Computed values

crystal & symmetry & case & functional & remark & result \\
\hline
Sr2InSbO6 & C2/m & N substituting for O (3-fold site), 1 in 18 & PBEsol & - & net spin moment of the cell 1 μB; largest spin moment on one atom 0.659 μB \\
magnesium manganese nitride Mg$_3$MnN$_3$ & Cmcm & phosphorus at the nitrogen position (6-fold site), 1-in-12 replacement & r2SCAN+rVV10 & - & net spin moment of the cell 0.000 μB; largest spin moment on one atom 1.741 μB \\
yttrium gallium fluoride YGaF$_6$ & Fm$\bar{3}$m & neutral gallium vacancy, supercell of 32 atoms & r2SCAN+rVV10 & - & net spin moment of the cell 3 μB; largest spin moment on one atom 0.495 μB \\
rubidium copper bromide RbCu$_2$Br$_3$ & Cmcm & neutral native copper interstitial, supercell of 24 atoms & LDA & doubtful: the moment doesn't fit the electron count, so bands are partly filled on this k-mesh & net spin moment of the cell 0.803 μB; largest spin moment on one atom 0.204 μB \\
M-yttrium niobate & - & phosphorus at the oxygen position (3-fold site), 1-in-16 replacement & r2SCAN+rVV10 & - & net spin moment of the cell 1 μB; largest spin moment on one atom 0.433 μB \\
Cs3 F3 O3 Te1 & R3 & sulfur at the fluorine position, 1-in-9 replacement & r2SCAN & - & net spin moment of the cell 1 μB; largest spin moment on one atom 0.466 μB \\
WRh3 & P63/mmc & Co substituting for Rh, 1 in 18 & HSE06 & doubtful & net spin moment of the cell 5.216 μB; largest spin moment on one atom 2.253 μB \\
YCo2P2 & P4/nmm & Zn substituting for Co (4-fold site), 1 in 16 & PBEsol & doubtful & net spin moment of the cell 2.63 μB \\
palladium copper gallium oxide PdCuGaO$_4$ & Imma & neutral palladium vacancy, supercell of 28 atoms & r2SCAN+D3(BJ)-ATM & - & net spin moment of the cell 4 μB; largest spin moment on one atom 0.633 μB \\
tantalum niobium oxide TaNbO$_5$ & Cc & neutral niobium vacancy, supercell of 28 atoms & r2SCAN & - & net spin moment of the cell 3 μB; largest spin moment on one atom 0.826 μB \\
LiCl & F-43m & Pb substituting for Li, 1 in 27 & SCAN+rVV10 & - & net spin moment of the cell 1 μB; largest spin moment on one atom 0.303 μB \\
Br2 Cl4 Rb2 Ti1 & I4/mmm & selenium at the chlorine position, 1-in-16 replacement & PBEsol & - & net spin moment of the cell 1 μB; largest spin moment on one atom 0.454 μB \\
magnesium metavanadate (MgV$_2$O$_6$) & C2/m & neutral magnesium vacancy, supercell of 54 atoms & LDA & - & net spin moment of the cell 1.99 μB; largest spin moment on one atom 0.326 μB \\
sodium cadmium titanium oxide Na$_2$CdTiO$_4$ & I$\bar{4}$ & nitrogen at the oxygen position, 1-in-16 replacement & EV93 & - & net spin moment of the cell 0.999 μB; largest spin moment on one atom 0.544 μB \\
titanium dibromide (TiBr$_2$) & C2/m & neutral native titanium interstitial, supercell of 36 atoms & HSE06+D3(BJ) & - & net spin moment of the cell 4 μB; largest spin moment on one atom 1.621 μB \\
copper zirconium iodide CuZrI$_6$ & C2 & neutral zirconium vacancy, supercell of 32 atoms & LDA & - & net spin moment of the cell 1.917 μB; largest spin moment on one atom 0.382 μB \\
zinc-blende InP & F-43m & Fe substituting for In, 1 in 16 & r2SCAN+rVV10 & - & net spin moment of the cell 5 μB; largest spin moment on one atom 3.587 μB \\
manganese platinum selenide MnPt$_2$Se$_6$ & - & neutral selenium-on-platinum antisite in a sheet, supercell of 27 atoms & r2SCAN & - & net spin moment of the cell 9 μB; largest spin moment on one atom 3.371 μB \\
potassium lithium zirconium telluride K$_2$Li$_2$ZrTe$_4$ & C222 & scandium at the zirconium position, 1-in-4 replacement & PBEsol & doubtful & net spin moment of the cell 0.221 μB; largest spin moment on one atom 0.025 μB \\
magnesium aluminate (MgAl$_2$O$_4$) & I4$_1$/amd & hydrogen at the oxygen position, 1-in-16 replacement & PBEsol & doubtful: this method may have relaxed the cell to another structure than the given one & net spin moment of the cell 0.473 μB; largest spin moment on one atom 0.024 μB \\
lithium osmium hydride Li$_4$OsH$_6$ & R$\bar{3}$c & iridium at the osmium position, 1-in-4 replacement & r2SCAN+rVV10 & doubtful & net spin moment of the cell 0.407 μB; largest spin moment on one atom 0.070 μB \\
Pt3 S3 Se5 V1 & Cm & nitrogen at the sulfur position (site 1 of 3), 11.1% N substitution & HSE06+D3(BJ) & - & net spin moment of the cell 2.506 μB; largest spin moment on one atom 1.276 μB \\
calcium fluoride (CaF$_2$) & Fm$\bar{3}$m & tellurium at the calcium position, 1-in-8 replacement & TASK & - & net spin moment of the cell 2.005 μB; largest spin moment on one atom 1.148 μB \\
rubidium potassium magnesium chloride RbKMgCl$_4$ & I4mm & bismuth at the magnesium position, 1-in-5 replacement & SCAN+rVV10 & - & net spin moment of the cell 0.999 μB; largest spin moment on one atom 0.418 μB \\